DFT results

rhombohedral Na<sub>2</sub>HfSO<sub>6</sub> (space group R-3) by r2SCAN (remark: doubtful) -> harmonic average of the effective mass of holes over crystal directions 2.172 m_e
monoclinic Zn<sub>2</sub>PCl<sub>2</sub> (space group C2/m) by r2SCAN -> harmonic average of the effective mass of holes over crystal directions 0.686 m_e